DFT results

W-site Re in amorphous W50Si20N30, averaged over sites by RPBE on r2SCAN geometries (remark: not checked against measurements; a learned potential made the glass; sites were chosen for an easy hop of the host's atom) → vacancy binding energy, E_b, with a neighbouring W vacancy (positive if attractive) -0.03 eV, migration barrier into a neighboring W vacancy 1.13 eV, vacancy-hop activation energy relative to W self-diffusion (migration barrier difference minus binding energy) 0.02 eV
Re on W's site in amorphous Ta40W35Si25, mean over sites by r²SCAN (remark: not checked against measurements; a learned potential made the glass; only 2 sites gave a value; sites were chosen for an easy hop of the host's atom) → vacancy binding energy, E_b, with a neighbouring W vacancy (positive if attractive) 0.06 eV, migration barrier into a neighboring W vacancy 1.55 eV, vacancy-hop activation energy relative to W self-diffusion (migration barrier difference minus binding energy) -0.06 eV